First-principles data

[optB88-vdW//rev-vdW-DF2] the reaction HCHO* → CH2* + O* on Ir(111) precovered with 7.8 Cl per nm², 1.03 nm² cell (remark: the same calculation in rev-vdW-DF2 missed its lab check on clean surfaces' barriers; the layer rearranges into a higher form than its reference, and a lower one may exist; the barrier may be too high, as the path starts above the reactants' lowest state; the search may have missed a lower arrangement of the layer; a lower path, on which other bonds change too, may exist): reverse activation barrier from the separately adsorbed products = 1.40 eV
[rev-vdW-DF2] SiH2CH3–H bond-breaking step SiH3CH3* → SiH2CH3* + H* on Si-terminated TaSi2(10-12) with 3.9 N(CH3)2 nm⁻² preadsorbed, periodic surface cell of 1.53 square nanometres (remark: this method missed its lab check on clean surfaces' barriers; the surface itself rearranges; the layer rearranges into a higher form than its reference, and a lower one may exist; getting through the layer probably has a higher barrier): reverse activation barrier from the separately adsorbed products = 0.93 eV, apparent activation energy relative to the gas-phase reactant = -0.23 eV, transition-state destabilisation relative to the clean surface, both energies referenced to the gas (positive = less stable) = 0.53 eV
[rev-vdW-DF2] the reaction Si2H6* → SiH3SiH2* + H* on Ni-terminated δ-Ni2Si(100) (axes b < a < c) precovered with 5.7 Cl per nm², 1.05 nm² cell (remark: this method missed its lab check on clean surfaces' barriers; the layer rearranges into a higher form than its reference, and a lower one may exist; an adsorbate has partly split; the barrier may be too high, as the path starts above the reactants' lowest state; the saddle has no imaginary mode on a rigid slab): reverse activation barrier from the separately adsorbed products = 0.97 eV
[r²SCAN+rVV10//rev-vdW-DF2] elementary step O2* → 2O* on Ru(0001) in the presence of 2.9 PF3* per nm², periodic surface cell of 1.02 square nanometres (remark: the same calculation in rev-vdW-DF2 missed its lab check on clean surfaces' barriers; the saddle is mainly another motion than the bond's breaking): reverse activation barrier from the separately adsorbed products = 4.27 eV
[optB88-vdW//rev-vdW-DF2] reaction SiH* → H* + Si* on Si-terminated Mo3Si(110) precovered with 14.8 Si per nm², periodic surface cell of 1.35 square nanometres (remark: the same calculation in rev-vdW-DF2 missed its lab check on clean surfaces' barriers; the surface itself rearranges; the layer has a lower arrangement that the search missed): reverse activation barrier from the separately adsorbed products = 1.08 eV
[r²SCAN+rVV10//rev-vdW-DF2] the reaction SiH3Cl* → SiH3* + Cl* on Co/Si-terminated CoSi(100) precovered with 0.6 iPr-dad per nm², 1.56 nm² cell, iPr-dad: 1,4-diisopropyl-1,4-diazabutadiene (remark: the same calculation in rev-vdW-DF2 missed its lab check on clean surfaces' barriers; the energy of spin polarization is rev-vdW-DF2's; the slab's lower magnetic state isn't used): reverse activation barrier from the separately adsorbed products = 0.64 eV
[RPBE//rev-vdW-DF2] N2O(a) → NO(a) + N(a) on the Mo(110) surface with a preadsorbed chlorine density of 8.9 atoms/nm², periodic surface cell of 1.12 square nanometres (remark: the layer rearranges into a higher form than its reference, and a lower one may exist): reverse activation barrier from the separately adsorbed products = 1.58 eV, apparent activation energy relative to the gas-phase reactant = 0.72 eV
[rev-vdW-DF2] the reaction HCl* → Cl* + H* on Al/Rh-terminated RhAl(110) precovered with 6.9 Cl per nm², 1.01 nm² cell (remark: this method missed its lab check on clean surfaces' barriers): reverse activation barrier from the separately adsorbed products = 1.14 eV